Calculated properties

r²SCAN gives BaCuAs (I4_1md, tetragonal) a theoretical Eg^dir of 0.260 eV.
sX-LDA gives the tetragonal NaBH4(001) surface (P4_2/nmc, tetragonal) (11.6 Å film) a theoretical Eg^dir of 6.602 eV.
HSE06 predicts that the Ba2MgF6(10-10) surface (P-3m1, trigonal) (9.9 Å film) has a theoretical Eg^dir of 6.813 eV.
HSE06+D3 predicts that a sheet of HfSeH2 (R-3m) (3 layers) has a theoretical Eg^dir of 1.587 eV and a direction-averaged hole mass mh (harmonic mean) of 0.440 m_0.
HISS predicts that a film, in (11-20) orientation, of FrLuS2 (about 8 Å thick (on the ordered crystal's own axes)) has a theoretical Eg^dir of 3.542 eV.
HSE06 gives the Al2PSb(11-20) surface (R3m, rhombohedral) (8.2 Å film) a theoretical Eg^dir of 1.771 eV.
BEEF-vdW predicts that the Pb2PdCl6(001) surface (P2_1/c, monoclinic) (16.1 Å film) has a theoretical Eg^dir of 1.484 eV.
HSE12 predicts that BaCrO4 (I41/amd) has a theoretical Eg^dir of 4.493 eV. Experiment gives BaCrO4 (Pnma) a band gap of 2.63 eV.
HSE03 predicts that Cs2SrPb2Se4 (C2/m, monoclinic) has a theoretical Eg^dir of 1.589 eV and a direction-averaged hole mass mh (harmonic mean) of 0.952 m_0.
OFR2 gives a (001) film of YAgS2 (about 12 Å thick (on the ordered crystal's own axes)) a theoretical Eg^dir of 1.967 eV.
r²SCAN predicts that the InGa2N2As(11-20) surface (P3m1, trigonal) (7.1 Å film) has a theoretical Eg^dir of 0.778 eV.
BEEF-vdW gives the (010) surface of Rb2CaZn2Se4 (C2/m) (4.1 Å film) a theoretical Eg^dir of 2.049 eV.